[r²SCAN on HSE06 geometries] ferroelectric orthorhombic HfO2, complex formed by Mg on the Hf site and Ti on the Hf site, charge -1, spin 1/2, about C1 symmetry, nucleus: O with 2 Hf at 2.00 to 2.08 Å and 1 Mg at 2.14 Å, 2.66 Å from the atom with the most spin (remark: this charge is never the stable one; the electron may be partly the host's own): ¹⁷O NQCC = -0.97 MHz, net spin within the atom's Voronoi cell = 0.065 electrons
[r²SCAN on HSE06 geometries] monoclinic ZrO2, complex formed by N on the O site and Ti on the Zr site, charge 0, spin 1/2, on the O site with 3 Zr at a mean 2.09 Å, about C1 symmetry, nucleus: O with 3 Zr at 2.05 to 2.16 Å, 2.83 Å from the atom with the most spin (remark: this charge is never the stable one): ¹⁷O NQCC = -0.46 MHz, net spin within the atom's Voronoi cell = 0.026 electrons
[PBEsol on HSE06 geometries] α-Al2O3 (space group R-3c), Cl on O's site next to F on O's site, charge +1, spin 1/2, about C1 symmetry, nucleus: O with 4 Al at 1.87 to 1.99 Å, 3.9 Å from the atom with the most spin (remark: this charge is never the stable one; the sign means little, as η is near 1): ¹⁷O NQCC = 2.47 MHz
[r²SCAN on HSE06 geometries] HfZrO4 (space group Pc), complex formed by La on the Zr site and Ta on the Hf site, polar orthorhombic phase, Hf and Zr in alternate (001) planes, charge -1, spin 1/2, about C1 symmetry, nucleus: O with 1 Hf at 2.07 Å, 2 Zr at 2.19 to 2.20 Å and 1 Ta at 2.30 Å, 2.3 Å from the atom with the most spin (remark: the sign means little, as η is near 1): ¹⁷O NQCC = 0.99 MHz
[r²SCAN on HSE06 geometries] MgO (space group Fm-3m), Os on the Mg site, charge +2, spin 1, about D4h symmetry, nucleus: O with 6 Mg at 2.05 to 2.13 Å, 4.68 Å from the atom with the most spin, mean of 16 alike: ¹⁷O NQCC = -0.23 MHz, net spin within the atom's Voronoi cell = 0.001 electrons